Computed values

According to r2SCAN+rVV10, K2NaPuCl6 [P2_1/c] has an absolute value of the spin moment μS at the Pu site (SOC included) of 4.53 μ_B. According to r²SCAN, CoRh2InB [P4/mmm] has an imaginary dielectric function ε2 (interband only) at 0.5 eV of 26, an imaginary dielectric function ε2 (interband only) at 0.75 eV of 30, an imaginary dielectric function ε2 (interband only) at 1 eV of 27, an imaginary dielectric function ε2 (interband only) at 1.25 eV of 27, an imaginary dielectric function ε2 (interband only) at 1.5 eV of 30 and an imaginary dielectric function ε2 (interband only) at 2 eV of 27. At the r²SCAN level, Hf6CoIr5 [P2/m] shows an absolute value of the spin moment μS at the Co site (SOC included) of 1.65 μ_B. According to r²SCAN, TlBi2O4Br [P4/mmm] has a mean atoms-in-molecules (AIM) charge on Tl of 1.69 e, a mean atoms-in-molecules (AIM) charge on Bi of 1.86 e, a mean atoms-in-molecules (AIM) charge on Br of -0.73 e and a mean atoms-in-molecules (AIM) charge on O of -1.17 e.